First-principles data

Ba2BiTaO6 (C2/m), light: sun, lifetime: 1, gap: HSE06, bands: semilocal, hole mobility: 0.98 | a device simulation on DFT inputs (remark: with an input set by hand) | hole mobility in the cell: 1.0 cm² V⁻¹ s⁻¹